Calculated properties

Compound	Space group	Case	Functional	Remark	Result
CaAg	Cmcm	-	PBE+D3(BJ)	-	DOS within ~0.2 eV of E$_F$ 0.568 states/eV per atom; average v$_F$ 5.442 10⁵ m/s
TaSe$_2$ (tantalum(IV) selenide)	P6$_3$/mmc	two-dimensional crystal, N = 3 layers	r²SCAN+rVV10	-	DOS within ~0.2 eV of E$_F$ 0.769 states/eV per atom
TiZrNTe2	R3m	sheet, 3 layers	PBE+D3(BJ)	-	DOS within ~0.2 eV of E$_F$ 0.409 states/eV per atom
Cr2TiS4	C2/m	(001) surface, 5.3 Å film	AM05	-	DOS within ~0.2 eV of E$_F$ 0.799 states/eV per atom; electron spin polarization in an energy window around E$_F$ 26.72 %; maximum spin magnetic moment on a single atom 1.476 μ_B
(010)-oriented KLaAl$_8$ surface	C2/m	film thickness 8.9 Å	PBE	-	DOS within ~0.2 eV of E$_F$ 0.436 states/eV per atom
CoP (cobalt monophosphide)	-	(100)-oriented slab, with a thickness of about 8 Å	WC	-	DOS within ~0.2 eV of E$_F$ 0.647 states/eV per atom
(100)-oriented LaRhSi$_3$ surface	I4mm	film thickness 8.5 Å	PBEsol	doubtful: the k-mesh, or the interpolation on it, may be too coarse	DOS within ~0.2 eV of E$_F$ 0.454 states/eV per atom
(100)-oriented Ti$_2$GeSi$_3$ surface	C2	film thickness 4.2 Å	PBEsol	-	DOS within ~0.2 eV of E$_F$ 0.646 states/eV per atom
SnGe	R$\bar{3}$m	-	PBEsol	doubtful	DOS within ~0.2 eV of E$_F$ 0.067 states/eV per atom
(10$\bar{1}$0)-oriented HfTi$_2$N$_3$ surface	P$\bar{3}$m1	film thickness 5.3 Å	PBEsol	doubtful: the average over energy may be far from the value at the Fermi level itself, and can even change the other way	DOS within ~0.2 eV of E$_F$ 0.526 states/eV per atom
(100)-oriented TiMo surface	Cmmm	film thickness 10.9 Å	WC	-	DOS within ~0.2 eV of E$_F$ 1.243 states/eV per atom
Ti3Pb	P63/mmc	(0001) surface, 7.1 Å film	PBE	-	DOS within ~0.2 eV of E$_F$ 1.961 states/eV per atom
(100)-oriented Ti$_3$MoN$_2$ surface	Imm2	film thickness 6.3 Å	PBEsol	-	DOS within ~0.2 eV of E$_F$ 0.777 states/eV per atom
Mg$_3$Cd	-	(10$\bar{1}$1)-oriented slab, ~7 Å thick, outermost Cd replaced by Au	revPBE	doubtful: the k-mesh, or the interpolation on it, may be too coarse	DOS within ~0.2 eV of E$_F$ 0.486 states/eV per atom
hcp Ir	P63/mmc	-	vdW-DF-C09	-	DOS within ~0.2 eV of E$_F$ 1.206 states/eV per atom; average v$_F$ 5.197 10⁵ m/s
(001)-oriented BeHg$_2$Zn surface	P2$_1$	film thickness 12.6 Å	PBEsol	-	DOS within ~0.2 eV of E$_F$ 0.325 states/eV per atom
FeAl	Pm-3m	(110) surface, 6.1 Å film	PBE	-	DOS within ~0.2 eV of E$_F$ 1.270 states/eV per atom; electron spin polarization in an energy window around E$_F$ -70.36 %; maximum spin magnetic moment on a single atom 1.917 μ_B
NbBiCl	P3m1	-	rev-vdW-DF2	-	DOS within ~0.2 eV of E$_F$ 0.598 states/eV per atom; average v$_F$ 4.109 10⁵ m/s
(010)-oriented PtNiGe$_2$ surface	Pmc2$_1$	film thickness 6.0 Å	PBEsol	-	DOS within ~0.2 eV of E$_F$ 0.628 states/eV per atom
trigonal Mo2CrVN4(11-20)	P-3m1	4.2-Å-thick slab	PBE	doubtful	DOS within ~0.2 eV of E$_F$ 0.632 states/eV per atom
(0001)-oriented Pt$_2$Al$_3$ surface	P$\bar{3}$m1	film thickness 5.2 Å	optB86b-vdW	-	DOS within ~0.2 eV of E$_F$ 0.318 states/eV per atom
(100)-oriented TiWGe$_2$Si$_2$ surface	C2	film thickness 8.3 Å	PBE	-	DOS within ~0.2 eV of E$_F$ 0.554 states/eV per atom
(010)-oriented RuNi$_3$N surface	C2/m	film thickness 11.8 Å	PBE	-	DOS within ~0.2 eV of E$_F$ 1.004 states/eV per atom
LiZn	-	(111)-oriented slab, ~14 Å thick, outermost Li replaced by Mg	PBE	doubtful	DOS within ~0.2 eV of E$_F$ 0.353 states/eV per atom